Computed values

Mn2InTiTe5 (space group #6) was studied in r2SCAN+rVV10, where its enthalpy of formation equals -0.56 eV atom⁻¹.
Cs2Fe2HfO3(PO4)2 (space group #150) was studied in HSE06, where its enthalpy of formation equals -2.41 eV atom⁻¹.
Ti5As2 (space group #11) was studied in r2SCAN+rVV10, where its enthalpy of formation equals -0.84 eV atom⁻¹.
Within r2SCAN, Sr3Ca2O5 (space group #65) is found to have an enthalpy of formation of -2.96 eV atom⁻¹.
Within HSE06, BaSrTc2O6 (space group P4/mmm) is found to have an enthalpy of formation of -2.27 eV atom⁻¹.
SrCu4O3 (space group Pmmm) was studied in r2SCAN, where its enthalpy of formation equals -1.10 eV atom⁻¹.
Sr3Al5P (space group #59) was studied in r2SCAN, where its enthalpy of formation equals -0.51 eV atom⁻¹.
PbGeAs2 (space group #122) was studied in r2SCAN+rVV10, where its enthalpy of formation equals 0.06 eV atom⁻¹.
Within r2SCAN+U, Mn3F10 (space group #65) is found to have an enthalpy of formation of -2.62 eV atom⁻¹.
Within r2SCAN+rVV10, ZnTi2GeS6 (space group #62) is found to have an enthalpy of formation of -1.13 eV atom⁻¹.
Cs3FeI4BrF (space group #7) was studied in r2SCAN+U, where its enthalpy of formation equals -1.53 eV atom⁻¹.
Within r2SCAN, Ga2HfO5 (space group #14) is found to have an enthalpy of formation of -2.69 eV atom⁻¹.
AgInO(AsO4) (space group #15) was studied in r2SCAN+rVV10, where its enthalpy of formation equals -1.21 eV atom⁻¹.
Within r2SCAN+rVV10, Sb2SiSe7 (space group P31m) is found to have an enthalpy of formation of -0.20 eV atom⁻¹.
In the lab, CoSi (P213) shows a formation enthalpy of -100.4 kJ/mol (298 K). Within r2SCAN, cobalt monosilicide (space group #14) (spin-restricted) is found to have an enthalpy of formation of -0.46 eV atom⁻¹.
Within r2SCAN+U, NiFe2SiO6 (space group #12) is found to have an enthalpy of formation of -2.03 eV atom⁻¹.
Within r2SCAN+rVV10, Cu3SF (space group #11) is found to have an enthalpy of formation of -0.54 eV atom⁻¹.
VCr3Ru4Pt3Be3 (space group P4mm) was studied in r2SCAN, where its enthalpy of formation equals -0.38 eV atom⁻¹.
SrSc3As3 (space group P4/mmm) was studied in r2SCAN, where its enthalpy of formation equals -1.36 eV atom⁻¹.
Within r2SCAN+rVV10, AuSiNS (space group Pca21) is found to have an enthalpy of formation of -0.60 eV atom⁻¹.
Experimentally, Ti3Al (P63/mmc) has a formation enthalpy of -23.5 kcal/mol (298 K). D019 trititanium aluminide was studied in r2SCAN, where its enthalpy of formation equals -0.30 eV atom⁻¹.
When ZnSiAs2 (I-42d) is measured, the formation enthalpy is -92.9 kJ/mol, or -0.241 eV/atom. Within r2SCAN, chalcopyrite zinc silicon arsenide is found to have an enthalpy of formation of -0.28 eV atom⁻¹.
BaLa5Ir3 (space group #156) was studied in r2SCAN, where its enthalpy of formation equals -0.62 eV atom⁻¹.
Within r2SCAN+U, ErNi2ScO5 (space group #14) is found to have an enthalpy of formation of -2.73 eV atom⁻¹.
Within r2SCAN+rVV10, Fe3Ni3Sb4 (space group #164) is found to have an enthalpy of formation of -0.13 eV atom⁻¹.
Ga2Si (space group #13) was studied in r2SCAN, where its enthalpy of formation equals 0.02 eV atom⁻¹.
In experiments on In2Te3 (F-43m), the formation enthalpy is -45.8 kcal/mol (298 K). Within r2SCAN+rVV10, indium(III) telluride (space group #160) is found to have an enthalpy of formation of -0.39 eV atom⁻¹.
ZnAl2Si2 (space group #12) was studied in r2SCAN, where its enthalpy of formation equals 0.05 eV atom⁻¹.
Within r2SCAN, Ta2MoC2 (space group P63/mmc) is found to have an enthalpy of formation of -0.38 eV atom⁻¹.
In the lab, Cu2GeTe3 (phase not stated) shows a formation enthalpy of -92 kJ/mol (298 K, EMF). copper germanium telluride (space group #44) was studied in r2SCAN+rVV10, where its enthalpy of formation equals -0.10 eV atom⁻¹.
Cr2ZrO4 (space group I41/a) was studied in r2SCAN+U, where its enthalpy of formation equals -2.67 eV atom⁻¹.
Within r2SCAN, Ba5NiO2 (space group #2) is found to have an enthalpy of formation of -1.30 eV atom⁻¹.